Calculated properties

Nb on B's site in h-BN (P63/mmc) was studied in r²SCAN+rVV10 with HSE06 band edges, where its highest stable defect charge state equals 2 e and its lowest thermodynamically stable charge state equals -2 e. Within HSE, La on Si's site in 4H-SiC (P63mc) (on the 2a site with 4 C neighbours at a mean 1.88 Å) (remark: a charge may not be stable; not checked against measurements) is found to have a highest stable defect charge state of 2 e.